DFT results

## α-cristobalite SiO2(101) surface with 4.9 single silanol groups per nm², band of the O-H stretch of hydrogen-bonded OH bonded to Si (the higher in wavenumber of 2 such; one mode per cell) at the reacting site after the step O-MoCl4* + H2O → O-MoCl3(OH)* + HCl (earlier: MoCl5 binds at O-H and loses Cl as HCl), supercell cross-section 1.6 nm²
rev-vdW-DF2 results
remark: such values missed their lab check in r2SCAN+rVV10; the product may have lower forms
harmonic wavenumber: 3491 cm-1